Q: What does PET-OMat-S (machine-learned potential) give for Ti4PdCu [P4/mmm]?
A: The energy of formation is -0.3 eV per atom.

Q: What does rev-vdW-DF2 give for Bi7SbSe12 [Pm]?
A: The volume is 28 Å³ per atom.

Q: What does SOGGA11 give for PtCoF6 [P-31c]?
A: The net moment is 0.4 μB per atom.

Q: What does PBEsol+U give for Ti2LaNaO6 [P4/mmm]?
A: The calculated smallest direct gap is 2.773 eV.

Task: estimate the HSE06 hybrid DFT result for InCo2Fe2 [R-3m].
Answer: density of states within about 0.2 eV of the Fermi level 0.403 states/eV per atom, spin polarisation near the Fermi level -41.91 % and largest spin moment on one atom 3.143 μB

Q: What does r2SCAN meta-GGA give for CsCl-type BiTh?
A: The density of states within about 0.4 eV of the Fermi level is 0.907 states/eV per atom.

In experiments on unstrained Ta2Sr2O7 (Cmcm), the band gap is 4.6 eV (powder).
Task: estimate the M06-SX result for Ta2Sr2O7 [Cmc2_1] ((001)-plane biaxial strain: +3%).
Answer: calculated band gap 4.8 eV

Q: What does HSE06+BSE give for AgBC4N4 [P-43m] (at 3 GPa)?
A: The binding energy of the lowest direct exciton is 1.794 eV, the energy of the lowest bright exciton is 4.316 eV and the refractive index at 589 nm with excitons is 1.731.

Task: estimate the GGA-PBEsol result for Ru3Cr [Pmmn].
Answer: bulk modulus 327 GPa

Q: What does GGA-PBEsol give for BiCuOTe [P4/nmm]?
A: The energy of formation is -0.6 eV per atom.

Q: What does GGA-PBEsol give for In2AgPt3 [P4/mmm]?
A: The bulk modulus is 173 GPa.

Q: What does MS0 give for Sb4MnSe8 [R-3m] ((0001)-plane biaxial strain: +0.8%)?
A: The density of states within about 0.4 eV of the Fermi level is 0.379 states/eV per atom, the spin polarisation near the Fermi level is 10.32 % and the largest spin moment on one atom is 4.109 μB.